Computed values

ordered Sc₀.₃₇₅In₀.₂₅Al₀.₃₇₅N (R3m), substitutional Zr impurity at the Sc site (Zr(Sc)) (site 3 of 3), 16.7% Zr | r2SCAN+D3(BJ) (remark: doubtful) | net spin moment of the cell: 0.258 μB | largest spin moment on one atom: 0.078 μB
MnFeAl (P4/nmm) | PBEsol | lattice constant a: 2.798 Å | lattice constant c: 8.730 Å | density: 6.692 g/cm³ | mean distance to the nearest neighbour: 2.394 Å | shortest distance between two atoms: 2.331 Å
(110)-oriented ZrMnRh₂ surface (Fm3̄m), 4.4 Å film | r2SCAN (remark: doubtful: it includes the strain energy of another functional's geometry) | surface energy: 1.83 J/m²
Au₄AlP₁₀ (R3m), neutral P vacancy (V(P)) (site 3 of 4), 30-atom cell, from the pure elements | PET-OMAD-S (machine-learned potential) | formation energy: 1.49 eV
double perovskite MgLa₂GeO₆, substitutional Ir impurity at the Mg site (Ir(Mg)), 1 in 4 | PBEsol (remark: doubtful: it includes the strain energy of another functional's geometry) | substitution energy: 7.44 eV
Sr2Pt4Si3 (C2), neutral Pt vacancy (4-fold site), 36-atom cell, from the pure elements | r2SCAN (remark: doubtful: the cells may differ in a second way, such as a distortion that only some of them made, so their differences needn't come from the stated change) | formation energy: 1.82 eV
(112̄0)-oriented GdTlSe₂ surface (R3̄m), 4.1 Å film | PBEsol | largest spin moment on one atom: 6.946 μB
ordered PbIn₀.₅Ga₁.₅O₄ (R3̄m) | HSE06 | density: 7.805 g/cm³ | mean distance to the nearest neighbour: 2.072 Å | lattice constant a: 6.163 Å | lattice constant c: 16.81 Å | mean distance from In to its 6 nearest neighbours: 2.235 Å | mean distance from Ga to its 6 nearest neighbours: 2.035 Å
Mg3RhPt2In3 (P31m), neutral In-on-Pt antisite, 54-atom cell | HSE12s | density of states within about 0.4 eV of the Fermi level: 0.330 states/eV per atom
In2AsSb (Pm), neutral In vacancy (site 6 of 6), 24-atom cell, from the pure elements | LDA (remark: doubtful: it includes the strain energy of another functional's geometry) | formation energy: 3.25 eV
(001)-oriented TaNb₁₁ surface (Immm), 9.8 Å film | r2SCAN | surface energy: 2.42 J/m²
La5Ga4Al (P4/mmm) | r2SCAN | volume: 27.0 Å³ per atom
Sc₆Te₃SeS₂ (C2/m) | PBEsol | lowest optical phonon at the zone centre (negative if imaginary): 80.47 cm⁻¹
hexagonal perovskite BaNiO₃, substitutional Rh impurity at the Ni site (Rh(Ni)), 1 in 6 | OFR2 | net spin moment of the cell: 0.998 μB | largest spin moment on one atom: 0.620 μB
Ta₄NiAl (P4/mcc), neutral Ta vacancy (V(Ta)), 24-atom cell | PBEsol (remark: doubtful: the average over energy may be far from the value at the Fermi level itself, and can even change the other way) | density of states within about 0.4 eV of the Fermi level: 0.816 states/eV per atom
KIrF6 (R-3m) | PBEsol | volume: 15.4 Å³ per atom